compound, space group, theory, Drude plasma energy ħΩ_p [eV], rms band velocity at the Fermi level [×10⁵ m/s], product of resistivity and mean free path [×10⁻¹⁶ Ω m²], minimum plasma frequency [eV], maximum plasma frequency [eV], electrical resistivity times electron mean free path (ρ·λ) for transport along the best axis [×10⁻¹⁶ Ω m²]
CoCuRbSe3, "P2_1/m, No. 11", r2SCAN, 1.77, 2.22, 38.6, 0.34, 2.64, 19.0
ZnPt3Si5, "C2/c, No. 15", r2SCAN, 5.01, 8.01, 17.1, 4.62, 5.26, 15.3